Task: estimate the r²SCAN+rVV10 result for polar orthorhombic HfO₂ (space group 29) with cation-site Gd at 6.25% and compensating O vacancies on 1.56% of the O sublattice ((111) film at -2% biaxial strain, one quasi-random Hf30Gd2O63 cell, uniform polarization reversal with the polar and spacer layers swapping roles) (remark: 4f levels left out).
Answer: volume per cation site (at the transition state) 33.11 Å³ and theoretical band gap (at the transition state) 4.10 eV

Q: What does r²SCAN+rVV10 give for wurtzite GaN with Li on 16.7% of the cation sites and Ta on 16.7% of the cation sites (stress-free, one quasi-random Ga32Li8Ta8N48 cell, uniform polarization reversal through the layered hexagonal structure)?
A: The volume per cation site (at the transition state) is 22.69 Å³, the c/a ratio (at the transition state) is 1.354 and the theoretical band gap (at the transition state) is 0.35 eV.

Task: estimate the r²SCAN+rVV10 result for polar orthorhombic (Pca21) ZrO2 with C on 3.12% of the anion sites and compensating vacancies on 3.12% of the O sites (stress-free, Zr32C2O60 cell).
Answer: volume per cation site 34.06 Å³ and mean polar displacement of the anions from their fluorite sites 0.240 Å

Q: What does r²SCAN+rVV10 give for polar orthorhombic (Pca21) ZrO₂ with Sn on 6.25% of the cation sites ((001) film at 0% biaxial strain, one quasi-random Zr30Sn2O64 cell, uniform polarization reversal with oxygen crossing the cation planes, through Pbcm)?
A: The volume per cation site (at the transition state) is 33.06 Å³ and the theoretical band gap (at the transition state) is 4.34 eV.

Q: What does r²SCAN+rVV10 give for AlN with dual cation substitution by Be (8.33%) and Zr (8.33%) in the layered-hexagonal (h-BN-type) phase, layers held planar (stress-free, one quasi-random Al40Be4Zr4N48 cell)?
A: The volume per cation site is 20.03 Å³ and the c/a ratio is 1.286.

Q: What does r²SCAN+rVV10 give for polar orthorhombic (Pca21) ZrO2 with Si on 3.12% of the cation sites and Ti on 3.12% of the cation sites (stress-free, one quasi-random Zr30SiTiO64 cell) (remark: the polar phase is strongly distorted)?
A: The volume per cation site is 33.90 Å³ and the mean polar displacement of the anions from their fluorite sites is 0.176 Å.

Task: estimate the r²SCAN+rVV10 result for polar orthorhombic (Pca21) Hf0.25Zr0.75O2 with La on 6.25% of the cation sites and compensating vacancies on 1.56% of the O sites (stress-free, one quasi-random Zr23Hf7La2O63 cell).
Answer: volume per cation site 34.37 Å³ and mean polar displacement of the anions from their fluorite sites 0.279 Å

Task: estimate the r²SCAN+rVV10 result for wurtzite ZnS with Cd on 8.33% of the cation sites (stress-free, one quasi-random Zn44Cd4S48 cell, uniform polarization reversal through the layered hexagonal structure).
Answer: volume per cation site (at the transition state) 39.77 Å³, c/a ratio (at the transition state) 1.466 and theoretical band gap (at the transition state) 1.86 eV

Task: estimate the r²SCAN+rVV10 result for polar orthorhombic ZrO₂ (space group 29) with cation-site Be at 3.12% and compensating O vacancies on 1.56% of the O sublattice (clamped to the polar phase's (001) plane at 0% biaxial strain, in its own lowest orientation, one quasi-random Zr31BeO63 cell).
Answer: volume per cation site 33.95 Å³ and mean in-plane stress (positive if tensile) 0.1 GPa

Task: estimate the r²SCAN+rVV10 result for zb-GaN:Zn,Sn with Zn on 12.5% and Sn on 12.5% of cation sites (stress-free, one quasi-random Ga36Zn6Sn6N48 cell).
Answer: volume per cation site 23.63 Å³

Q: What does r²SCAN+rVV10 give for tetragonal (P42/nmc) ZrO2 with Sr on 6.25% of the cation sites and Nb on 12.5% of the cation sites (stress-free, one quasi-random Zr26Nb4Sr2O64 cell) (remark: the tetragonal cell is distorted, and is tetragonal only on average)?
A: The volume per cation site is 34.64 Å³.

Task: estimate the r²SCAN+rVV10 result for wurtzite GaN with Mg on 8.33% of the cation sites and Si on 8.33% of the cation sites ((0001) film at 0% biaxial strain, one quasi-random Ga40Mg4Si4N48 cell, uniform polarization reversal through the layered hexagonal structure).
Answer: volume per cation site (at the transition state) 21.55 Å³, c/a ratio (at the transition state) 1.563 and theoretical band gap (at the transition state) 2.24 eV

Q: What does r²SCAN+rVV10 give for polar orthorhombic (Pca21) Hf0.5Zr0.5O2 with Ce on 6.25% of the cation sites ((001) film at +3% biaxial strain, one quasi-random Hf15Zr15Ce2O64 cell, uniform polarization reversal with the polar and spacer layers swapping roles)?
A: The volume per cation site (at the transition state) is 35.72 Å³ and the theoretical band gap (at the transition state) is 2.26 eV.

Q: What does r²SCAN+rVV10 give for Sr,Mo-codoped polar orthorhombic ZrO₂ (Pca2₁) with 6.25% Sr and 6.25% Mo on the cation sites (stress-free, one quasi-random Zr28Sr2Mo2O64 cell, uniform polarization reversal with oxygen crossing the cation planes, through Pbcm)?
A: The volume per cation site (at the transition state) is 33.63 Å³ and the theoretical band gap (at the transition state) is 2.24 eV.

Task: estimate the r²SCAN+rVV10 result for layered hexagonal (held flat) AlN with Zn on 8.33% of the cation sites and Ti on 8.33% of the cation sites (clamped to the wurtzite phase's (0001) plane at -2% biaxial strain, one quasi-random Al40Zn4Ti4N48 cell).
Answer: volume per cation site 18.77 Å³, c/a ratio 1.491 and mean in-plane stress (positive if tensile) -45.5 GPa

Q: What does r²SCAN+rVV10 give for polar orthorhombic (Pca21) HfO2 with Y on 3.12% of the cation sites and V on 3.12% of the cation sites (stress-free, one quasi-random Hf30YVO64 cell, uniform polarization reversal through the tetragonal structure) (remark: the tetragonal structure is distorted)?
A: The volume per cation site (at the transition state) is 33.47 Å³ and the theoretical band gap (at the transition state) is 2.47 eV.

Q: What does r²SCAN+rVV10 give for Al₀.₇₅Sc₀.₂₅N, layered hexagonal, buckling suppressed by constraint, Zr dopant on 6.25% and compensating V_cation on 2.08% of cation sites (clamped to the wurtzite phase's (0001) plane at -2% biaxial strain, one quasi-random Al32Sc12Zr3N48 cell)?
A: The volume per cation site is 20.64 Å³, the c/a ratio is 1.441 and the mean in-plane stress (positive if tensile) is -32.5 GPa.

Q: What does r²SCAN+rVV10 give for polar orthorhombic (Pca21) Hf0.5Zr0.5O2 with Mg on 6.25% of the cation sites and compensating vacancies on 3.12% of the O sites ((111) film at 0% biaxial strain, one quasi-random Hf15Zr15Mg2O62 cell, uniform polarization reversal with oxygen crossing the cation planes, through Pbcm)?
A: The volume per cation site (at the transition state) is 33.09 Å³ and the theoretical band gap (at the transition state) is 3.82 eV.

Task: estimate the r²SCAN+rVV10 result for polar orthorhombic (Pca21) Hf0.5Zr0.5O2 ((011) film at -1% biaxial strain, one quasi-random Hf16Zr16O64 cell, uniform polarization reversal through the tetragonal structure).
Answer: volume per cation site (at the transition state) 33.29 Å³ and theoretical band gap (at the transition state) 4.88 eV

Q: What does r²SCAN+rVV10 give for gallium and lanthanum co-doped AlN, rocksalt phase, at 8.33% and 8.33% of the cation sites, respectively (stress-free, one quasi-random Al40Ga4La4N48 cell)?
A: The volume per cation site is 18.65 Å³.